DFT results

H/Si(100)-(2×1) (1 ML, one H per dimer atom), C atom (in C13H17HfO; bonded to H, 2 C and Hf; one of 8 alike) of the adsorbed product of the step Si-H* + Hf(MeCp)2Me(OMe) → Si-Hf(MeCp)2(OMe)* + CH4, coverage 0.85 × 10¹⁴ cm⁻² by PBEsol ΔSCF on r2SCAN+rVV10 geometries (remark: its lab check passed, but had no case like this; the product may have lower forms) => carbon 1s ionisation energy referred to the adsorbate-free surface's vacuum level after calibration against a single measured line 289.52 eV
H-terminated 4H-SiC(0001) (one H per surface Si atom), band of the bend of SiH bonded to three C (24 modes per cell), 1.0 nm² per periodic cell by r2SCAN+rVV10 => harmonic freq. (intensity-weighted avg.) 770 cm-1, ω_harm (D in place of H) 559 cm-1
normal-density amorphous SiO2 generated by bond switching, one He atom, closest guest–host pair He···O at 2.46 Å, in one cell's bottleneck, bounded by a ring of 7 Si plus 7 O and centred 2.42 Å from the nearest atom of the glass without the guest by rev-vdW-DF2 on r2SCAN+rVV10 geometries (remark: the same calculation in r2SCAN+rVV10 missed its lab check on average over such films; the glass is a bond-switching model) => Ea for permeation (highest transition state on the easiest route through the glass vs. the free gas) 0.12 eV, activation energy for diffusion, from the most stable site to the top of the easiest path through the glass 0.17 eV
gas-phase dissociative ionization e⁻ + InMePh → InMe + Ph⁺ + 2 e⁻ by r2SCAN-D4//ωB97X-D3(BJ) (remark: not checked against measurements) => thermodynamic threshold energy at 0 K 9.72 eV
Mo substituting for Si at the coincidence interface of tetragonal MoSi2(110) with N-terminated TiN(111), one antisite atom per 0.71 nm², matched at 4:9 surface cells, rotated by 0.1°, TiN strained by 0.9% and 0.6% by PBEsol (remark: the same calculation in r2SCAN missed its lab check; an idealized interface, with no sites tried inside the TiN; the fracture surfaces are metastable) => Rice–Wang strengthening energy per antisite atom on the TiN fracture surface (positive if strengthening, negative if embrittling) -0.82 eV
the gas-phase reaction La(iPr-fmd)3 + H2O → La(OH)(iPr-fmd)2 + HiPr-fmd, iPr-fmd: N,N'-diisopropylformamidinato by transition-state theory on r2SCAN-D4//PBE0-D3(BJ) (remark: not checked against measurements; the saddle lies below the separated products; the reactants first form a complex; the barrier from the reactants' complex may be much higher; at the collision or kT/h limit) => base-10 logarithm of the per-molecule reaction rate in s⁻¹ at 300 °C and p(co-reactant) = 100 Pa 6.9, base-10 logarithm of the per-molecule reaction rate in s⁻¹ at 400 °C and p(co-reactant) = 100 Pa 6.9
Cu substituted at the Pd position in non-crystalline Pd80Si20, mean across local environments, one per site by RPBE on r2SCAN geometries (remark: not checked against measurements; a learned potential made the glass; some hops differ from the host atom's; sites were chosen for an easy hop of the host's atom) => binding energy to a neighboring Pd vacancy (positive = attractive) -0.07 eV
aqueous [ZnI(H2O)5]⁺, octahedral, singlet by ωB97M-V/SMD//B3LYP-D4 with no outer waters => IAO charge on Zn 1.50 e, IAO charge on the I ligand -0.79 e, mean IAO charge of the aqua ligands 0.06 e, highest IAO charge on any H atom 0.432 e